Simulation summary

## HNMe2 adsorbed on fluorinated α-Al2O3(0001), with 15.3 bridging F per nm², molecular adsorbate, areal density 0.73 nm⁻²
r2SCAN+rVV10 results
minimum nonbonded H(ads)···F(surf) distance: 2.39 angstrom

## BuOH adsorbed on amorphous SiO2 with 4.1 F per nm², molecular adsorbate, areal density 0.69 nm⁻²
r2SCAN+rVV10 results
remark: one small patch, and a learned potential made the glass; the surface is metastable, as it has a lower form
minimum nonbonded H(ads)···F(surf) distance: 2.33 angstrom